DFT results

Compound & Symmetry & experiment & Functional & Remark & Energy of formation [eV per atom] \\
\hline
Pt$_2$PdTiSi$_3$Ge & Pm, No. 6 & - & PET-OMAD-S (machine-learned potential) & - & -0.60 \\
In$_2$SeS & R3m, No. 160 & - & RPBE+D3 & doubtful: it includes the strain energy of another functional's geometry & -0.59 \\
PbCdS2O6 & Pm & - & GGA-PBEsol & - & -1.30 \\
SnGeSi2O8 & Immm & - & GGA-PBEsol & - & -2.20 \\
wurtzite GaP & P63mc & GaP (sphalerite, F-43m): formation enthalpy -24.8 kcal/mol (298 K, from cell with red phosphorus, emf) & r2SCAN+D3(BJ) & doubtful: it includes the strain energy of another functional's geometry & -0.49 \\
zinc-blende aluminum monophosphide & F$\bar{4}$3m, No. 216 & formation enthalpy -39.8 kcal/mol (298 K) & PBE+D3(BJ) & doubtful: it includes the strain energy of another functional's geometry & -0.58 \\
Zn$_3$P$_2$S$_8$ & P$\bar{4}$n2, No. 118 & - & GGA-PBE & - & -0.57 \\
Pb$_2$SSe & R$\bar{3}$m, No. 166 & - & SevenNet-0 (machine-learned potential) & - & -0.56 \\
ReMoTa$_2$S$_4$Te$_4$ & Pm, No. 6 & - & SevenNet-0 (machine-learned potential) & doubtful: it includes the strain energy of another functional's geometry & -0.58 \\
hexagonal gallium monotelluride & P6$_3$/mmc, No. 194 & GaTe (C2/m): formation enthalpy -78.8 kJ/mol (298 K, calorimetry) & PBEsol+D3 & - & -0.32 \\
Ga$_3$Al$_3$As$_2$P$_4$ & Cm, No. 8 & - & GGA-PBEsol & - & -0.44 \\
ZnCdMg$_2$O$_4$ & P3m1, No. 156 & - & MACE-MPA-0 (machine-learned potential) & - & -2.04 \\